1. amorphous HfSiO (atomic ratio Hf:Si:O = 16.7:16.7:66.7), S_{O}, avg. over sites: DFT-HSE06 (remark: this method missed its lab check; a learned potential made the glass; only 3 of 6 sites gave a value) vertical level position in the gap measured from EV, charge change +2 to +1 5.35 eV, vertical (Franck–Condon) +2 → +1 transition level below the CBM 0.54 eV
2. amorphous Si₀.₂₉₂C₀.₇₀₈:H (28 at.% H, 2.037 g/cm3): r2SCAN+rVV10 (remark: a learned potential made the glass; the alloy has partly unmixed) pressure -0.3 GPa
3. amorphous HfON (37 at.% Hf, 40.9 at.% O and 22 at.% N): r2SCAN+rVV10 (remark: a learned potential made the glass) minimum thermal conductivity κ_min at 300 K from the Cahill model 0.91 W/m-K, Cahill minimum lattice thermal conductivity κ_min at high temperature 1.0 W/m-K, speed of sound (longitudinal) 4.78 km/s, transverse acoustic velocity 2.51 km/s
4. amorphous aluminum yttrium silicon oxide (Y/(Al+Y+Si) = 0.3, Si/(Al+Y+Si) = 0.25): r2SCAN+rVV10 (remark: a learned potential made the glass) ⟨Z*⟩ of Al 2.74 e, ⟨Z*⟩ of O -1.92 e, ⟨Z*⟩ of Si 3.13 e, ⟨Z*⟩ of Y 3.64 e
5. a-HfMgSrOxNy (Hf:Mg:Sr = 65:27:8, O:N = 94:6): r2SCAN+rVV10 (remark: a learned potential made the glass; this method failed its lab check; its conductivities tend to be low) κAF at 600 K 0.918 W/m-K
6. Ni–Hf–P glass (45 at.% Ni, 31 at.% Hf and 24 at.% P): DFT-r2SCAN (remark: a learned potential made the glass; this method failed its lab check) thermal conductivity κ at 600 K 6.37 W/m-K
7. amorphous titanium tantalum oxide (Ta/(Ti+Ta) = 0.44): r2SCAN+rVV10 (remark: a learned potential made the glass; this method failed its lab check; its conductivities tend to be low) κ at 300 K in the Allen-Feldman model 0.869 W/m-K, thermal diffusivity coefficient at 300 K 0.357 mm²/s
8. amorphous aluminum lanthanum yttrium oxide (Al₀.₆₆La₀.₂₂Y₀.₁₂O₁.₅): r2SCAN+rVV10 (remark: a learned potential made the glass) harmonic lattice specific heat CV at 500 K 0.647 J g⁻¹ K⁻¹, harmonic lattice specific heat CV at 600 K 0.675 J g⁻¹ K⁻¹